1. NH2 on β-Si3N4(0001) terminated by 6.0 Si-H plus 6.0 NH per nm², coverage 0.67 per nm², reacted: its N on 1 Si, H came loose from the slab, and in the surface 1 Si-H bond opened: RPBE-D3//r2SCAN+rVV10 (remark: not checked against measurements; other products may be lower) ΔE_ads, reactive, from the gas phase (exothermic < 0) -0.78 eV
2. adsorption structure of MoF6 on bare, non-hydroxylated m-HfO2(001), coverage 0.95 per nm², reacted: split into MoF4 (on Hf and O) and 2 × F (on Hf), 2 Mo-F bonds opened: HSE06-D3//r2SCAN+rVV10 (remark: not checked against measurements; the surface is metastable, as it has a lower form; other products may be lower) ΔE_ads, reactive, from the gas phase (exothermic < 0) -5.64 eV